Computed values

Experiment gives ZrO2 (P42/nmc) a density of 6045 kg/m³, or 6.045 g/cm³ (tetragonal) and a = 5.11 Å (tetragonal, face-centred fluorite-type cell).
Task: estimate the LDA result for tetragonal ZrO2 (space group P4_2/nmc, tetragonal).
Answer: density 6.303 g/cm³, mean distance to the nearest neighbour 2.075 Å, lattice constant a 3.563 Å and mean distance from the Zr site to its 4 nearest neighbours 2.075 Å

Q: What does PBE give for GaAl2N2As (space group P3m1)?
A: The volume is 14.3 Å³ per atom.